Computed values

r2SCAN+SOC predicts that BaSr2CaTe4 (#10) ((100) biaxial strain, ε = +0.5%) has an energy relative to the unstrained cell of 0.343 meV/atom and a mean in-plane stress, positive in tension of 0.287 GPa.
PBEsol predicts that Sr2FeAuO6 (#148) (remark: not the ground state) has a lowest optical phonon at the zone centre (negative if imaginary) of 30.76 cm⁻¹.